[r²SCAN+U] CuFe2V3O12 (P-1): ΔH_f = -1.86 eV/atom
[r2SCAN] Tb11In6Ge4 (I4/mmm): ΔH_f = -0.82 eV/atom
[r2SCAN] Ag6 F5 Se1 (C2/m): ΔH_f = -0.99 eV/atom
[r2SCAN] potassium aluminum tungsten oxide KAlW2O8 (P-3m1): ΔH_f = -2.55 eV/atom
[r2SCAN] Sc-Co-Cu compound ScCo4Cu (F-43m): ΔH_f = -0.08 eV/atom
[r2SCAN] Eu2 In1 O7 Sb1 (Imma): ΔH_f = -2.47 eV/atom
[r²SCAN+rVV10] rubidium lanthanum silver sulfide RbLa2AgS4 (Cmcm): ΔH_f = -1.92 eV/atom
[r2SCAN] rubidium copper fluoride Rb2CuF4 (Cmce): ΔH_f = -2.55 eV/atom